Calculated properties

## Y2NBi, slab model of the (100) surface, about 11 Å thick (on the ordered crystal's own axes)
DFT (r2SCAN) results
remark: doubtful
vacuum work function: 3.3 eV

## ordered Sc0.5In0.5N [R3m, #160], substitutional oxygen on the nitrogen site (ON) (site 2 of 8), 1 in 24
r2SCAN+D3(BJ)-ATM results
remark: doubtful: the cell isn't fully relaxed
computed widest DOS gap near the Fermi level EF: 1.150 eV
computed HOMO-LUMO gap: 0.000 eV

## thulium(III) hydride [P6_3/mmc, #194], substitutional europium on the thulium site (EuTm), 1 in 6
HISS results
remark: doubtful: the run may have ended in a false, metastable or unconverged electronic or spin state
DOS near EF (about ±0.4 eV): 0.261 states/eV per atom
spin polarization ratio near the Fermi energy: -85.75 %
net spin magnetic moment per cell: 15.28 μB
maximum site-projected spin moment: 5.812 μB

## ordered Hg0.25Zn0.75S0.25Se0.75 [P1, #1], substitutional phosphorus on the selenium site (PSe) (next to 4 Zn), 1 in 12
DFT (LDA) results
computed widest DOS gap near the Fermi level EF: 0.437 eV
computed HOMO-LUMO gap: 0.000 eV

## SnPtSSe3 [Cm, #8], freestanding sheet, 2 layers
vdW-DF2 results
remark: doubtful
EA: 5.6 eV

## Ga2Se5 [C2/m, #12], freestanding sheet, 2 layers
r2SCAN+D4 results
valence band maximum below the vacuum level: 5.5 eV

## SrMoNiP2 [I-4m2], neutral P vacancy, 25-atom cell
r2SCAN+rVV10+SOC results
DOS near EF (about ±0.4 eV): 0.571 states/eV per atom

## Pt2NiCuAl6 [P3m1, #156]
DFT-PBEsol results
DOS near EF (about ±0.4 eV): 0.210 states/eV per atom

## TiRh2Si [I4/mmm, #139]
DFT-PBEsol results
remark: without LO-TO splitting
highest-frequency Γ mode without LO–TO splitting: 327 cm^-1

## ordered MoReS2.5Te1.5 [Pm, #6], neutral rhenium-site vacancy (VRe) (4-fold site), 48-atom cell
hybrid DFT (HSE06) results
DOS near EF (about ±0.4 eV): 0.265 states/eV per atom

## Pb2Sn4TeSSe4 [Cmmm]
MACE-MPA-0 (machine-learned potential) results
remark: doubtful: the cell and its end members may not have kept one structure
energy relative to the composition-weighted average of PbSn2SSe2 and PbSn2TeSe2 in their I4/mmm forms: 10.98 meV per atom

## La2SnI2 [R-3m, #166], substitutional yttrium on the lanthanum site (YLa), 1 in 14
r2SCAN+D3(BJ) results
energy of substitution: 0.3 eV